| Formula | Symmetry | Case | Method | Remark | Vacancy–solute binding energy, positive for attraction [eV] |
|---|---|---|---|---|---|
| NiAl | Pm-3m | Hf migration by the vacancy mechanism, starting from Hf on Ni's site and a vacancy of Ni, whose lowest pair has Hf moved to Al's site | RPBE on r²SCAN geometries | not checked against measurements; the host rearranges differently round the pair and the lone vacancy | 0.31 |
| Nb₄N₃ | I4/mmm | vacancy-mediated Bi diffusion, on Nb's site, paired with a vacancy of Nb | PBEsol on r²SCAN geometries | not checked against measurements; the host rearranges differently round the pair and the lone vacancy | 2.04 |
| Pd₂Si | P6̄2m | vacancy-mediated W diffusion, on Pd's site, paired with a vacancy of Pd | PBEsol on r²SCAN geometries | not checked against measurements | 0.20 |
| Mo₂C | Pbcn | vacancy-mediated Os diffusion, on Mo's site, paired with a vacancy of Mo, axes a < c < b | optB86b-vdW on r²SCAN geometries | not checked against measurements | 0.33 |